Calculated properties

r²SCAN predicts that SrPdAu (Imma) has a V/N of 21.4 Å³ per atom.
r2SCAN+rVV10 gives the (111) surface of Sc4MgIn3 (Pmma) (remark: perhaps lowered by a distortion) a surface formation energy of 1.41 J/m².
the bands' velocities (r2SCAN, with PBEsol's spin-orbit correction) predicts that tetragonal HfCuSiAs (P4/nmm, #129) has an unscreened free-carrier plasma energy (r2SCAN meta-GGA, any SOC correction included) of 3.47 eV.
r2SCAN with spin-orbit coupling predicts that orthorhombic Zn3TeSe2 (Imm2, #44) has a split-off energy Δ0 at the VBM in r²SCAN of 0.561 eV, a spin splitting at the top of the valence band with the r2SCAN meta-GGA of 0.000 meV, a linear-in-k spin-splitting parameter of the valence band edge from r²SCAN of 0.09 eV Å, a Rashba-like share of the spin pattern at the top of the valence band (r2SCAN meta-GGA) of 24 % and a fraction of the valence-band-edge spin texture along a single axis (r2SCAN) of 92 %.
r2SCAN+rVV10 predicts that Hg3GeO4 (P1) has a V/N of 17.1 Å³ per atom.
r²SCAN gives monoclinic SrLaNiRuO6 (Pc, #7) a thermal-conductivity-weighted median phonon mean free path at 300 K from r2SCAN BTE calculations of 61.9 nm and a proportion of heat-carrying phonon scattering due to four-phonon interactions in an r2SCAN BTE calculation at 300 K of 6.0 %.
r2SCAN+U predicts that the (100) surface of CeCdV2O8 (I-4m2) has an ionization potential of 7.69 eV.
GGA-PBEsol gives RhSi2 (Fm-3m) a logarithmic average phonon frequency ω_log of 13.3 meV, a London penetration depth λL in the clean limit of 40 nm, a ξ0 (clean limit) of 157 nm, a relative spread of the superconducting gap Δk across the Fermi surface of 26 % and a product λ⟨ω²⟩ of EPC constant and mean square phonon frequency of 357 meV².